Calculated properties

Ge3Si6C5 (R3m, #160) (pressure: 1 GPa) was studied in r2SCAN+rVV10, where its average volume per atom equals 13 Å3/atom. Within r²SCAN, SnSi3Te8 (C2) is found to have a hole eff. mass (directional harmonic avg.) of 0.462 m_e. BaCa2Zn2CdIn (R3m) was studied in SG4, where its average volume per atom equals 29 Å3/atom. Within r²SCAN, Cd7S5SeTe (R3m) is found to have a formation energy per atom of -0.6 eV atom⁻¹. Within r²SCAN, TiFe6Ge4Si2 (P6/mmm, #191) (+1.5% [1-100] uniaxial strain) (remark: doubtful: this method may have relaxed the cell to another structure than the given one) is found to have a strain energy per atom of 1.835 meV atom⁻¹ and a uniaxial stress σ (positive in tension) of 2.921 GPa. Within GW (G0W0@r2SCAN), ordered Sn1.5Si1.5N4 (C2, #5) (+1.5% axial strain along [001] at fixed cross-section) is found to have a calculated energy gap of 2.8 eV. Within SOGGA11, Ca3V2O7 (I4/mmm, #139) (cell parameters taken from Sr3V2O7) is found to have a net magnetic moment μ of 0.0 μ_B/atom. Within PBEsol, FeCr2SnO6 (R3) is found to have an average volume per atom of 10 Å3/atom. Ge3Si4C3 (Cm, #8) (pressure: 8 GPa) was studied in HSE06, where its calculated energy gap equals 0.0 eV. Within r2SCAN+D3(BJ)-ATM, NaLi2AgI4 (Aem2, #39) is found to have an average volume per atom of 35 Å3/atom. Within HSE06, ordered Mg0.5Cd0.5Te0.25Se0.75 (P1, #1) is found to have an a-axis lattice constant of 6.161 angstrom, a cell length b of 6.162 angstrom, a unit-cell parameter c of 7.536 angstrom, a volumetric mass density of 4.531 g/cc and a mean distance to the closest neighbouring atom of 2.626 angstrom. PbSnTe2 (P-1, #2) (P-1-ordered) was studied in PET-OMat-S (machine-learned potential) (remark: doubtful: it includes the strain energy of another functional's geometry), where its ΔE vs. Amm2 order equals -0.973 meV atom⁻¹. Within EV93, Xe (P63/mmc) (at 4.5 GPa) is found to have a hole eff. mass (directional harmonic avg.) of 1.028 m_e. Within optB88-vdW, Ba2Os3O8 (C2/m, #12) is found to have a density of states within about 0.4 eV of the Fermi energy of 0.598 states/eV per atom. Li6TaBiO8 (Fmm2, #42) was studied in HSE06 (remark: doubtful), where its hole eff. mass (directional harmonic avg.) equals 2.017 m_e. In7P4As3 (R3m, #160) (R3m ordering, 29% unlike pairs) was studied in GW (G0W0@r2SCAN), where its calculated energy gap equals 0.8 eV.